{"compound": "HBr phase III", "space_group": "Cmc21", "system": "-1.2% biaxial strain in the (001) plane", "method": "r2SCAN+D3(BJ)", "calculated energy gap [eV]": 5.23}
{"compound": "Rb2PdPtO4", "space_group": "Amm2", "system": "+2.4% biaxial strain in the (100) plane", "method": "SevenNet-0 (machine-learned potential)", "strain energy [meV atom⁻¹]": 4.051, "average of the two in-plane principal stresses (tension taken as positive) [GPa]": 1.116}
{"compound": "Mn3FeNi4", "space_group": "P4/mmm", "method": "PBEsol+SOC", "total magnetic moment per atom [μB per atom]": 2.01}
{"compound": "MoCu3S4", "space_group": "P-43m", "method": "DFT (r2SCAN)", "total magnetic moment per atom [μB per atom]": 0.12}
{"compound": "LiSbO₂", "space_group": "P4/nmm, #129", "method": "rev-vdW-DF2", "E_form [eV atom⁻¹]": -1.64}
{"compound": "ordered Cd₀.₈Zn₀.₂S₀.₂Te₀.₈", "space_group": "Cm, #8", "method": "hybrid DFT (HSE06)", "calculated energy gap [eV]": 1.49}
{"compound": "Ga₂STe₂", "space_group": "C2/m, #12", "method": "MACE-MPA-0 (machine-learned potential)", "remark": "doubtful: it includes the strain energy of another functional's geometry", "E_form [eV atom⁻¹]": -0.43}
{"compound": "SrO₆Br₂", "space_group": "C2/c, #15", "method": "DFT (r2SCAN)", "incompressibility [GPa]": 31}
{"compound": "IrS2", "space_group": "R-3m", "method": "rev-vdW-DF2", "average Fermi velocity [10⁵ m/s]": 2.754}
{"compound": "AgSb₂Br₁₂", "space_group": "P1̄, #2", "system": "(001) in-plane biaxial strain of +2.4%", "method": "r2SCAN+D3(BJ)", "longest Br bond length in the first coordination shell [Å]": 2.771, "out-of-plane strain normal to (001) [%]": -2.249}
{"compound": "ordered Ba₀.₂₅Ca₀.₇₅GeO₃", "space_group": "Pm, #6", "system": "(100) in-plane biaxial strain of -1.2%", "method": "rigid-ion Morse (force field)", "remark": "doubtful", "average volume per atom [Å³/atom]": 10.7}
{"compound": "Ba2TiO4", "space_group": "I4/mmm", "method": "DFT (r2SCAN)", "remark": "doubtful", "me* [m₀]": 0.71}